LDA run on InAl3O6 in R3 finished: directionally averaged hole effective mass (harmonic mean) = 2.041 m_e